Simulation summary

With harmonic transition-state theory on optB88-vdW//rev-vdW-DF2, we obtain for CH₃CH₂I* → CH₃CHI* + H* on Ru(0001) precovered with 2.0 CH₂CHCHCH₂/nm² (lateral cell area: 1.02 nm²) (remark: the same calculation in rev-vdW-DF2 missed its lab check on clean surfaces' barriers; only an estimate, as no saddle converged; further bonds break past the saddle) a log10 of the forward rate constant in s⁻¹ (200 °C) of -1.1, a log10 of the forward rate constant in s⁻¹ (300 °C) of 1.4 and a log10 of the forward rate constant in s⁻¹ (400 °C) of 3.1.

With harmonic transition-state theory on optB88-vdW//rev-vdW-DF2, we obtain for the reaction Mo((CH3)3CN)2(N(CH3)2)2* → Mo((CH3)3CN)2(N(CH3)2)* + N(CH3)2* on Mo(321) precovered with 3.0 N(CH3)2 per nm² (lateral cell area: 1.67 nm²) (remark: the same calculation in rev-vdW-DF2 missed its lab check on clean surfaces' barriers; the program warned about an electronic state; an adsorbed state may be short-lived; may be too fast, as any rise to the separated fragments isn't counted) a log10 of the forward rate constant in s⁻¹ (200 °C) of -6.0, a log10 of the forward rate constant in s⁻¹ (300 °C) of -3.9 and a log10 of the forward rate constant in s⁻¹ (400 °C) of -2.5.

With harmonic transition-state theory on RPBE//rev-vdW-DF2, we obtain for CHCC(ads) → CHC(ads) + C(ads) on mixed-terminated (Hf/N) HfN(100) (remark: the barrier may be too low, as DFT didn't follow the whole path; a much lower path may exist) a log10 of the forward rate constant in s⁻¹ (200 °C) of -7.7, a log10 of the forward rate constant in s⁻¹ (300 °C) of -4.1, a log10 of the forward rate constant in s⁻¹ (400 °C) of -1.6 and a log10 of the backward rate constant in s⁻¹ (300 °C, per site at unit coverages) of 5.3.

With harmonic transition-state theory on r2SCAN+rVV10//rev-vdW-DF2, we obtain for the CCHCC(O)CH₂CH₂CC* fragmentation step giving CCCH₂CH₂CO* + CCHC* on an Ir(100) slab (remark: the same calculation in rev-vdW-DF2 missed its lab check on barriers) a log10 of the forward rate constant in s⁻¹ (200 °C) of 2.7, a log10 of the forward rate constant in s⁻¹ (300 °C) of 4.6, a log10 of the forward rate constant in s⁻¹ (400 °C) of 6.0 and a log10 of the backward rate constant in s⁻¹ (300 °C, per site at unit coverages) of 5.0.